crystal	space group	method	ħω_p [eV]	square root of the mean-square Fermi velocity [×10⁵ m/s]	electrical resistivity times electron MFP [×10⁻¹⁶ Ω m²]	minimum plasma frequency [eV]	maximum Drude plasma frequency [eV]	product of resistivity and electron mean free path along the most favourable axis [×10⁻¹⁶ Ω m²]
Pt3Ge2	Pnma	r2SCAN meta-GGA	3.66	5.25	20.7	3.01	4.41	15.0